{"formula": "Ga4Al3As7", "sg": "R3m", "case": "neutral gallium antisite on the arsenic site (Ga_As) (site 6 of 7), 56-atom cell, from the pure elements", "xc": "DFT (LDA)", "remark": "doubtful: it includes the strain energy of another functional's geometry", "formation energy [eV]": 2.6}